Calculations on Pb substituting for Mo (6-fold site) in Mo5Ge3 (space group C2/c) (1 in 20) with r2SCAN yield a DOS within ~0.4 eV of E_F of 0.668 states/eV per atom.

Calculations on neutral V_N in cubic K2NiPbN6O12 (space group Fm-3, no. 202) (44-atom simulation cell) with vdW-DF-cx yield a total magnetization of the cell of 5 Bohr magnetons and a maximum spin magnetic moment on a single atom of 1.356 Bohr magnetons.

With r2SCAN+rVV10, we obtain for neutral V_B in monoclinic GaAlBN3 (space group Cc, no. 9) (36-atom simulation cell) (remark: doubtful: the cell, or its vacuum, may be too small for this result) a total magnetization of the cell of 1 Bohr magnetons and a maximum spin magnetic moment on a single atom of 0.410 Bohr magnetons.

Calculations on monoclinic ScGaAl8N10 (space group Cm, no. 8) with r2SCAN yield a mean atomic volume of 11 Å³/atom.